{"formula": "tetragonal TiNi2Ga", "sg": "P4/mmm", "case": "neutral Ga antisite on the Ni site (Ga_Ni), 32-atom cell, μi = μi(pure element)", "xc": "DFT-PBEsol", "E_form [eV]": 0.8}
{"formula": "Sc4SnBiN2", "sg": "P-6m2", "case": "neutral Bi-on-Sn antisite, 32-atom cell, from the pure elements", "xc": "r2SCAN+SOC", "remark": "doubtful: it includes the strain energy of another functional's geometry", "E_form [eV]": 0.5}
{"formula": "HfTi3Ge4", "sg": "Pmmm", "case": "neutral Hf-on-Ti antisite (next to 8 Ge and 4 Ti), 32-atom cell, from the pure elements", "xc": "DFT-PBEsol", "E_form [eV]": 0.1}
{"formula": "Ba2MgAl3Ge4", "sg": "P-4m2", "case": "neutral Ge vacancy (site 3 of 3), 30-atom cell, from the pure elements", "xc": "PET-OMAD-S (machine-learned potential)", "E_form [eV]": 2.0}
{"formula": "rhombohedral Nb3MoS7Se", "sg": "R3m", "case": "neutral missing S atom (v_S) (site 4 of 7), 36-atom cell, μi = μi(pure element)", "xc": "rVV10", "E_form [eV]": 2.4}
{"formula": "Ba4Ag3Ga", "sg": "Pmm2", "case": "neutral Ba vacancy (next to 6 Ag and 1 Ga), 32-atom cell, from the pure elements", "xc": "vdW-DF-C09", "remark": "doubtful: it includes the strain energy of another functional's geometry", "E_form [eV]": 2.6}
{"formula": "antiperovskite La3InN", "sg": "Pm-3m", "case": "neutral missing La atom (v_La), 40-atom cell, μi = μi(pure element)", "xc": "PET-OMat-S (machine-learned potential)", "E_form [eV]": 1.9}
{"formula": "orthorhombic Sc3Te4", "sg": "Pbam", "case": "neutral missing Sc atom (v_Sc) (site 2 of 2), 28-atom supercell, Sc-rich conditions", "xc": "DFT-r2SCAN", "E_form [eV]": 2.1}